Computed values

| Crystal | Functional | Remark | Result |
|---|---|---|---|
| surface reaction AlI2* → AlI* + I* on the Al-terminated γ-TiAl(110) surface | RPBE//rev-vdW-DF2 | - | forward barrier E_a,fwd, referenced to the adsorbed reactant 0.24 eV |
| elementary step CH3C(O)CHCCH* + * → CH3CCHCCH* + O* on Mo(321) | rev-vdW-DF2 | this method missed its lab check | forward barrier E_a,fwd, referenced to the adsorbed reactant 0.25 eV |
| H-elimination step cyclo[CH(CH3)CH2CH2CH2CH2]* → cyclo[C(CH3)CH2CH2CH2CH2]* + H* on an Ir(111) slab | r²SCAN+rVV10//rev-vdW-DF2 | the same calculation in rev-vdW-DF2 missed its lab check | forward barrier E_a,fwd, referenced to the adsorbed reactant 0.73 eV; energy of the activated complex relative to the reactant in the gas phase -0.27 eV |
| CH3N(CH3)CH2C(CH3)O(ads) → CH3N(CH3)CHC(CH3)O(ads) + H(ads) on Ni-terminated δ-Ni2Si(100) (axes b < a < c) | optB88-vdW//rev-vdW-DF2 | the same calculation in rev-vdW-DF2 missed its lab check | forward barrier E_a,fwd, referenced to the adsorbed reactant 0.90 eV; energy of the activated complex relative to the reactant in the gas phase -1.16 eV |
| H-elimination step cyclo[CH2CH2CH2CH2CH2CH]* → cyclo[CH2CH2CH2CH2CHCH]* + H* on an Ru(10-11) slab | r²SCAN+rVV10//rev-vdW-DF2 | the same calculation in rev-vdW-DF2 missed its lab check | forward barrier E_a,fwd, referenced to the adsorbed reactant 0.30 eV |
| surface reaction B2(ads) → 2 B(ads) on Si-terminated MoSi2(112) (tetragonal phase) | RPBE//rev-vdW-DF2 | the surface itself rearranges; the barrier may be far too high, as the path may not begin at the reactant's lowest pose; only an estimate, as no saddle converged | forward barrier E_a,fwd, referenced to the adsorbed reactant 0.98 eV |
| the reaction H2O* → OH* + H* on Al/Sc-terminated Al3Sc(111) | r²SCAN+rVV10//rev-vdW-DF2 | the same calculation in rev-vdW-DF2 missed its lab check | forward barrier E_a,fwd, referenced to the adsorbed reactant 0.78 eV; energy of the activated complex relative to the reactant in the gas phase -0.06 eV |
| the reaction CH3NH2* → CH3* + NH2* on Co/Si-terminated CoSi2(110) | optB88-vdW//rev-vdW-DF2 | the same calculation in rev-vdW-DF2 missed its lab check | forward barrier E_a,fwd, referenced to the adsorbed reactant 1.96 eV; energy of the activated complex relative to the reactant in the gas phase 0.72 eV |